TiGaAl intermetallic (#119), Zn-for-Al substitution (next to 8 Al and 4 Ti), on 1 of 8 sublattice sites by PBE → cell length a 3.943 Å, c-axis lattice parameter 24.38 Å, mean distance between the dopant and its 12 nearest neighbours 2.802 Å, change in average atomic volume -0.310 %
B2 AlRh, Mo-for-Al substitution, doped with 12.5% molybdenum by PBE → cell length a 3.028 Å, mean distance between the dopant and its 8 nearest neighbours 2.653 Å, change in average atomic volume 2.613 %
Si3GeO8 (C2) by r²SCAN → cell length a 7.053 Å, cell length b 7.044 Å, c-axis lattice parameter 6.922 Å
ordered Ge0.4Si0.6 (#12) by r²SCAN → cell length a 20.28 Å, cell length b 3.910 Å, c-axis lattice parameter 5.519 Å, lattice angle β of the conventional cell 105.8 degrees
ordered In0.75Ga0.25P0.25Sb0.75 (#25) by PBE → cell length a 4.488 Å, cell length b 4.519 Å, c-axis lattice parameter 12.71 Å
Sr3ZrTiRuO9 (P3m1), La substituting for Sr (site 2 of 3), 16.7% La by PBEsol → cell length a 5.610 Å, c-axis lattice parameter 6.901 Å, change in average atomic volume 0.143 %
tantalum tungsten selenide (TaW3Se8) (#187), P-for-Se substitution (site 2 of 4), doped with 4.17% phosphorus by PBE+D3(BJ) → cell length a 3.318 Å, c-axis lattice parameter 25.27 Å, mean distance between the dopant and its 3 nearest neighbours 2.420 Å, change in average atomic volume -0.694 %
TaAs (P-6m2) by PBEsol → cell length a 3.375 Å, c-axis lattice parameter 3.460 Å, mass per unit volume 12.45 g/cc, average nearest-neighbour interatomic distance 2.605 Å, shortest nearest-neighbor distance 2.605 Å